Simulation summary

r2SCAN+rVV10 shifted to the HSE06 gap gives C14H10S5 (space group P-1) an optical absorption edge at 1 μm⁻¹ (direct transitions only) of 3.18 eV, a calculated blueshift of the absorption onset from the bandgap of 0.18 eV, an optical absorption edge at 10 μm⁻¹ (direct transitions only) of 3.73 eV, an α$_{direct}$ at λ = 589 nm of 0.00 per μm and a limiting efficiency of a 0.5-micrometre-thick solar cell based on the direct absorption spectrum of 2.6 %.
r2SCAN+rVV10 shifted to the HSE06 gap predicts that Ag$_3$LaCl$_6$ (space group No. 148) has an optical absorption edge at 1 μm⁻¹ (direct transitions only) of 4.83 eV, a calculated blueshift of the absorption onset from the bandgap of 0.29 eV, an optical absorption edge at 10 μm⁻¹ (direct transitions only) of 5.03 eV, an α$_{direct}$ at λ = 589 nm of 0.00 per μm and a limiting efficiency of a 0.5-micrometre-thick solar cell based on the direct absorption spectrum of 0.0 %.
r2SCAN shifted to the HSE06 gap predicts that Hg$_2$CuSrF$_8$ (space group No. 2) has an optical absorption edge at 1 μm⁻¹ (direct transitions only) of 4.52 eV, a calculated blueshift of the absorption onset from the bandgap of 0.63 eV, an optical absorption edge at 10 μm⁻¹ (direct transitions only) of 6.00 eV, an α$_{direct}$ at λ = 589 nm of 0.00 per μm and a limiting efficiency of a 0.5-micrometre-thick solar cell based on the direct absorption spectrum of 0.0 %.
r2SCAN+rVV10 shifted to the HSE06 gap gives ordered Rb$_{1.5}$K$_{0.5}$MgCl$_4$ (space group No. 164) an optical absorption edge at 1 μm⁻¹ (direct transitions only) of 6.28 eV, a calculated blueshift of the absorption onset from the bandgap of 0.05 eV, an optical absorption edge at 10 μm⁻¹ (direct transitions only) of 7.34 eV, an α$_{direct}$ at λ = 589 nm of 0.00 per μm and a limiting efficiency of a 0.5-micrometre-thick solar cell based on the direct absorption spectrum of 0.0 %.
r2SCAN shifted to the HSE06 gap gives Ti$_2$La$_2$O$_7$ (space group No. 4) an optical absorption edge at 1 μm⁻¹ (direct transitions only) of 4.58 eV, a calculated blueshift of the absorption onset from the bandgap of 0.10 eV, an optical absorption edge at 10 μm⁻¹ (direct transitions only) of 4.97 eV, an α$_{direct}$ at λ = 589 nm of 0.00 per μm and a limiting efficiency of a 0.5-micrometre-thick solar cell based on the direct absorption spectrum of 0.0 %.
r2SCAN shifted to the HSE06 gap gives NaHoWO$_8$Se (space group No. 82) (remark: 4f levels left out) an optical absorption edge at 1 μm⁻¹ (direct transitions only) of 6.03 eV, a calculated blueshift of the absorption onset from the bandgap of 0.01 eV, an optical absorption edge at 10 μm⁻¹ (direct transitions only) of 6.13 eV, an α$_{direct}$ at λ = 589 nm of 0.00 per μm and a limiting efficiency of a 0.5-micrometre-thick solar cell based on the direct absorption spectrum of 0.0 %.
r2SCAN shifted to the HSE06 gap gives CaY2SnO6 (space group R-3) an optical absorption edge at 1 μm⁻¹ (direct transitions only) of 5.97 eV, a calculated blueshift of the absorption onset from the bandgap of 0.28 eV, an optical absorption edge at 10 μm⁻¹ (direct transitions only) of 6.45 eV, an α$_{direct}$ at λ = 589 nm of 0.00 per μm and a limiting efficiency of a 0.5-micrometre-thick solar cell based on the direct absorption spectrum of 0.0 %.
r2SCAN shifted to the HSE06 gap predicts that CsSbO$_3$ (space group No. 148) has an optical absorption edge at 1 μm⁻¹ (direct transitions only) of 4.94 eV, a calculated blueshift of the absorption onset from the bandgap of 0.55 eV, an optical absorption edge at 10 μm⁻¹ (direct transitions only) of 5.32 eV, an α$_{direct}$ at λ = 589 nm of 0.00 per μm and a limiting efficiency of a 0.5-micrometre-thick solar cell based on the direct absorption spectrum of 0.0 %.
r2SCAN shifted to the HSE06 gap gives PaK$_3$Si$_2$O$_8$ (space group No. 164) an optical absorption edge at 1 μm⁻¹ (direct transitions only) of 4.85 eV, a calculated blueshift of the absorption onset from the bandgap of 0.54 eV, an optical absorption edge at 10 μm⁻¹ (direct transitions only) of 4.90 eV, an α$_{direct}$ at λ = 589 nm of 0.00 per μm and a limiting efficiency of a 0.5-micrometre-thick solar cell based on the direct absorption spectrum of 0.0 %.
r2SCAN+rVV10 shifted to the HSE06 gap predicts that SnSr$_2$S$_4$ (space group No. 14) has an optical absorption edge at 1 μm⁻¹ (direct transitions only) of 3.05 eV, a calculated blueshift of the absorption onset from the bandgap of 0.13 eV, an optical absorption edge at 10 μm⁻¹ (direct transitions only) of 3.63 eV, an α$_{direct}$ at λ = 589 nm of 0.00 per μm and a limiting efficiency of a 0.5-micrometre-thick solar cell based on the direct absorption spectrum of 4.1 %.
r2SCAN shifted to the HSE06 gap gives Zn3InGaO6 (space group R3m) an optical absorption edge at 1 μm⁻¹ (direct transitions only) of 2.86 eV, a calculated blueshift of the absorption onset from the bandgap of 0.06 eV, an optical absorption edge at 10 μm⁻¹ (direct transitions only) of 4.33 eV, an α$_{direct}$ at λ = 589 nm of 0.00 per μm and a limiting efficiency of a 0.5-micrometre-thick solar cell based on the direct absorption spectrum of 5.8 %.
r2SCAN shifted to the HSE06 gap gives ordered Rb$_{1.5}$K$_{0.5}$BeF$_4$ (space group No. 164) an optical absorption edge at 1 μm⁻¹ (direct transitions only) of 9.27 eV, a calculated blueshift of the absorption onset from the bandgap of 0.57 eV, an optical absorption edge at 10 μm⁻¹ (direct transitions only) of 10.04 eV, an α$_{direct}$ at λ = 589 nm of 0.00 per μm and a limiting efficiency of a 0.5-micrometre-thick solar cell based on the direct absorption spectrum of 0.0 %.
r2SCAN shifted to the HSE06 gap predicts that Ga$_3$Cm(BO$_3$)$_4$ (space group No. 155) has an optical absorption edge at 1 μm⁻¹ (direct transitions only) of 6.86 eV, a calculated blueshift of the absorption onset from the bandgap of 0.47 eV, an optical absorption edge at 10 μm⁻¹ (direct transitions only) of 7.72 eV, an α$_{direct}$ at λ = 589 nm of 0.00 per μm and a limiting efficiency of a 0.5-micrometre-thick solar cell based on the direct absorption spectrum of 0.0 %.
r2SCAN+rVV10 shifted to the HSE06 gap predicts that RhFr$_3$Cl$_6$ (space group No. 12) has an optical absorption edge at 1 μm⁻¹ (direct transitions only) of 3.75 eV, a calculated blueshift of the absorption onset from the bandgap of 0.17 eV, an optical absorption edge at 10 μm⁻¹ (direct transitions only) of 5.00 eV, an α$_{direct}$ at λ = 589 nm of 0.00 per μm and a limiting efficiency of a 0.5-micrometre-thick solar cell based on the direct absorption spectrum of 0.4 %.
r2SCAN shifted to the HSE06 gap + SOC gives AcNpO$_6$H$_2$ (space group No. 2) an optical absorption edge at 1 μm⁻¹ (direct transitions only) of 3.07 eV, a calculated blueshift of the absorption onset from the bandgap of 0.11 eV, an optical absorption edge at 10 μm⁻¹ (direct transitions only) of 4.37 eV, an α$_{direct}$ at λ = 589 nm of 0.00 per μm and a limiting efficiency of a 0.5-micrometre-thick solar cell based on the direct absorption spectrum of 3.4 %.
r2SCAN+rVV10 shifted to the HSE06 gap gives ErDyO$_2$Br$_2$ (space group No. 99) (remark: 4f levels left out) an optical absorption edge at 1 μm⁻¹ (direct transitions only) of 6.03 eV, a calculated blueshift of the absorption onset from the bandgap of 0.47 eV, an optical absorption edge at 10 μm⁻¹ (direct transitions only) of 6.48 eV, an α$_{direct}$ at λ = 589 nm of 0.00 per μm and a limiting efficiency of a 0.5-micrometre-thick solar cell based on the direct absorption spectrum of 0.0 %.
r2SCAN+rVV10 shifted to the HSE06 gap predicts that KHg(CN)$_2$Cl·H$_2$O (space group No. 62) has an optical absorption edge at 1 μm⁻¹ (direct transitions only) of 4.34 eV, a calculated blueshift of the absorption onset from the bandgap of 0.15 eV, an optical absorption edge at 10 μm⁻¹ (direct transitions only) of 5.02 eV, an α$_{direct}$ at λ = 589 nm of 0.00 per μm and a limiting efficiency of a 0.5-micrometre-thick solar cell based on the direct absorption spectrum of 0.0 %.
r2SCAN shifted to the HSE06 gap gives Rb$_3$ScO$_6$H$_6$ (space group No. 167) an optical absorption edge at 1 μm⁻¹ (direct transitions only) of 5.52 eV, a calculated blueshift of the absorption onset from the bandgap of 0.02 eV, an optical absorption edge at 10 μm⁻¹ (direct transitions only) of 6.68 eV, an α$_{direct}$ at λ = 589 nm of 0.00 per μm and a limiting efficiency of a 0.5-micrometre-thick solar cell based on the direct absorption spectrum of 0.0 %.
r2SCAN+U shifted to the HSE06 gap gives Fe$_5$Bi$_4$LaO$_{15}$ (space group No. 1) an optical absorption edge at 1 μm⁻¹ (direct transitions only) of 3.47 eV, a calculated blueshift of the absorption onset from the bandgap of 0.16 eV, an optical absorption edge at 10 μm⁻¹ (direct transitions only) of 3.65 eV, an α$_{direct}$ at λ = 589 nm of 0.00 per μm and a limiting efficiency of a 0.5-micrometre-thick solar cell based on the direct absorption spectrum of 1.4 %.
r2SCAN shifted to the HSE06 gap gives CaTlP$_3$O$_9$ (space group No. 188) an optical absorption edge at 1 μm⁻¹ (direct transitions only) of 5.94 eV, a calculated blueshift of the absorption onset from the bandgap of 0.27 eV, an optical absorption edge at 10 μm⁻¹ (direct transitions only) of 6.01 eV, an α$_{direct}$ at λ = 589 nm of 0.00 per μm and a limiting efficiency of a 0.5-micrometre-thick solar cell based on the direct absorption spectrum of 0.0 %.
r2SCAN+U shifted to the HSE06 gap predicts that TbCrO3 (space group Pnma) (remark: 4f levels left out) has an optical absorption edge at 1 μm⁻¹ (direct transitions only) of 4.67 eV, a calculated blueshift of the absorption onset from the bandgap of 0.26 eV, an optical absorption edge at 10 μm⁻¹ (direct transitions only) of 5.26 eV, an α$_{direct}$ at λ = 589 nm of 0.00 per μm and a limiting efficiency of a 0.5-micrometre-thick solar cell based on the direct absorption spectrum of 0.0 %.
r2SCAN+U shifted to the HSE06 gap gives CrLi$_5$Br$_2$Cl$_6$ (space group No. 65) an optical absorption edge at 1 μm⁻¹ (direct transitions only) of 3.87 eV, a calculated blueshift of the absorption onset from the bandgap of 0.30 eV, an optical absorption edge at 10 μm⁻¹ (direct transitions only) of 4.05 eV, an α$_{direct}$ at λ = 589 nm of 0.00 per μm and a limiting efficiency of a 0.5-micrometre-thick solar cell based on the direct absorption spectrum of 0.2 %.
r2SCAN shifted to the HSE06 gap gives SrSeO4 (space group Cmce) an optical absorption edge at 1 μm⁻¹ (direct transitions only) of 6.61 eV, a calculated blueshift of the absorption onset from the bandgap of 0.70 eV, an optical absorption edge at 10 μm⁻¹ (direct transitions only) of 7.12 eV, an α$_{direct}$ at λ = 589 nm of 0.00 per μm and a limiting efficiency of a 0.5-micrometre-thick solar cell based on the direct absorption spectrum of 0.0 %.
r2SCAN shifted to the HSE06 gap gives Rb4Bi2O5 (space group Cm) an optical absorption edge at 1 μm⁻¹ (direct transitions only) of 4.12 eV, a calculated blueshift of the absorption onset from the bandgap of 0.11 eV, an optical absorption edge at 10 μm⁻¹ (direct transitions only) of 4.26 eV, an α$_{direct}$ at λ = 589 nm of 0.00 per μm and a limiting efficiency of a 0.5-micrometre-thick solar cell based on the direct absorption spectrum of 0.0 %.